DFT-r2SCAN run on Li2MgH4 (space group Imma) finished: V/N = 9.8 Å3/atom
DFT-HSE06 run on AgSnSbTe₃ (space group Imm2, #44) finished: calculated bandgap energy = 0.00 eV
r2SCAN+rVV10 run on La₂O₂I (space group P4/nmm, #129) finished: ΔH_f = -3.09 eV per atom
a fit to the RPA's screening (on r2SCAN's bands) run on alpha-LiAlH4 (space group P21/c) finished: screening parameter μ = 1.13 Å⁻¹
a learned potential, harmonic, on a structure that the potential relaxed and DFT didn't run on NaCu3Se2 (space group P4/nmm), element: Cu finished: lowest Γ-point optical phonon frequency from a machine-learned potential (negative if imaginary) = -23 cm⁻¹, highest zone-centre mode wavenumber from an ML force field neglecting LO/TO splitting = 203 cm⁻¹, MLIP-predicted frequency of the softest cell-doubling mode (negative for an unstable mode) = -27 cm⁻¹, MLIP minimum phonon frequency ω_min (negative if imaginary, otherwise 0) = -27 cm⁻¹, highest phonon frequency from a machine-learned interatomic potential = 217 cm⁻¹
DFT-r2SCAN run on Pd₂BeAl (space group Fm-3m, #225) finished: D_calc = 8.07 g/cm3, E_compound − E_competing phases = 48 meV per atom, cohesive energy = 4.60 eV per atom, density of states at the Fermi level = 0.35 per eV per atom
DFT-r2SCAN run on CsRuO₃ (space group P6₃/mmc, #194) finished: ΔH_f = -1.40 eV per atom
DFT-r2SCAN run on Ga₂TiO₅ (space group Cmcm, #63) finished: D_calc = 5.00 g/cm3, E_compound − E_competing phases = 43 meV per atom, cohesive energy = 5.58 eV per atom
DFT-r2SCAN run on monoclinic Nd₂O₃ finished: D_calc = 7.09 g/cm3, E_compound − E_competing phases = 8 meV per atom; vs observed: Nd2O3 (hexagonal, P-3m1): density 7.24 g/cm³ (298 K)
DFT-r2SCAN run on Pt2In3 (space group P63/mmc) finished: D_calc = 11.37 g/cm3, E_compound − E_competing phases = 66 meV per atom, cohesive energy = 4.26 eV per atom, density of states at the Fermi level = 0.48 per eV per atom
DFT-r2SCAN run on Au₂Ga₃ (space group P6₃/mmc, #194) finished: bulk modulus B = 97 GPa
r2SCAN with independent particles and HSE06's gap, where absorption reaches 1 per μm run on SbSeI (space group Pnma, #62), gap: HSE06, wavelength: 589, thickness: 500 (remark: by direct transitions alone, 0.11 eV above the indirect gap) finished: optical absorption edge taken at α = 1 μm⁻¹ = 2.03 eV
DFT-r2SCAN run on PbOs2O6 (space group R32) finished: maximum on-site magnetic moment = 0.98 Bohr magnetons, volume magnetization μ_0M = 0.00 T
DFT-r2SCAN run on V₃Re₅B₄ (space group P1, #1) finished: bulk modulus B = 348 GPa
r2SCAN+rVV10 run on CaICl (space group R-3m, #166) finished: magnetization M = 0.00 Bohr magnetons per atom
r2SCANh run on double perovskite Ba₂YNbO₆ finished: ΔH_f = -3.41 eV per atom